Calculated properties

With MACE-MPA-0 (machine-learned potential), we obtain for TiVMoRu (No. 216) a heat of formation of -0.36 eV atom⁻¹. With HSE, we obtain for Rb2CuAgZn2Se4 (C2/m) (-2.4% uniaxial strain along [100]) a calculated VBM–CBM gap of 2.67 eV. Calculations on SrPbHf2O6 (Imm2) (-1% uniaxial strain along [001]) with GGA-PBEsol yield a lowest zone-center optical phonon frequency (negative if imaginary) of 37.23 cm-1, a mean electronic dielectric constant ε<sub>∞</sub> of 5.419 and a static refractive index n(0) averaged over directions of 2.328. With r²SCAN, we obtain for Y<sub>6</sub>C<sub>3</sub>Se<sub>2</sub>S (No. 12) (pressure: 1.5 GPa) an average volume per atom of 19.6 A^3/atom.